First-principles data

When the reaction O-Mo(NtBu)2(NMe2)* + H2S → O-Mo(NtBu)2(SH)* + HNMe2 (co-reactant's ligand exchange; following O-H* + Mo(NtBu)2(NMe2)2 → O-Mo(NtBu)2(NMe2)* + HNMe2; the grafted Mo is bonded to one O of the surface) on SiO2(101) surface (α-cristobalite) bearing 4.9 OH/nm² as single silanols (surface supercell of 1.63 nm²) is calculated with r²SCAN+rVV10, the zero-point correction to the activation barrier (from an intermediate) is 0.02 eV, the ZPE contribution to the saddle-point energy relative to the separated reactants is 0.02 eV, the ZPE shift of the initial-state adsorption energy (before reaction) is 0.07 eV and the zero-point correction to ΔE_rxn, from the separated reactants to the separated products is 0.12 eV.
We ran r²SCAN+rVV10 on the reaction O-H* + Mo(NtBu)2(NMe2)2 → O-Mo(NtBu)(NHtBu)(NMe2)2* (Mo(NtBu)2(NMe2)2 = bis(tert-butylimido)bis(dimethylamido)molybdenum) on amorphous WO3 with 4.1 OH per nm² (a model of tungsten's native oxide) (1.46 nm² cell) (remark: one patch of a glass that a learned potential made) and found that its r(H–N) for the bond formed, product structure is 1.02 Å and its r(Mo–O) for the bond formed, product structure is 2.35 Å.